Calculated properties

At the ωB97X-D3(BJ) level, gaseous MoMe5⁺ (triplet, rearranged, cation of: pentamethylmolybdenum) shows a zero-point energy correction of 4.920 eV.
According to ωB97X-D3(BJ), gaseous BMe(OtBu)⁺ (singlet, cation of: (tert-butoxo)(methyl)boron) has a zero-point energy correction of 4.535 eV.
According to ωB97X-D3(BJ), gaseous GeCl3(OPh) (name: trichloro(phenoxy)germane) has a zero-point energy correction of 2.740 eV.
According to ωB97X-D3(BJ), gaseous SiF3(OH) (name: trifluoro(hydroxy)silane) has a zero-point energy correction of 0.645 eV, a min. harmonic vib. freq. of 154 cm⁻¹ and a highest harmonic vibrational frequency of 3939 cm⁻¹.
At the ωB97X-D3(BJ) level, gaseous PbS2⁺ (doublet, cation of: lead disulfide) shows a zero-point energy correction of 0.064 eV.
According to ωB97X-D3(BJ), gaseous SnMe3(OCH2CF3)⁻ (doublet, anion of: trimethyl(2,2,2-trifluoroethoxo)tin) (remark: the ion is at best metastable) has a zero-point energy correction of 4.128 eV.
According to ωB97X-D3(BJ), gaseous Ni(C2H4)(CO)3⁻ (doublet, in loosely held pieces, anion of: tricarbonyl(ethylene)nickel) has a zero-point energy correction of 2.036 eV.
According to ωB97X-D3(BJ), gaseous FeF3 (name: iron trifluoride) has a zero-point energy correction of 0.161 eV.